* Mn2Al5Cd7 in C2: r2SCAN atomic volume 19.1 Å^3/atom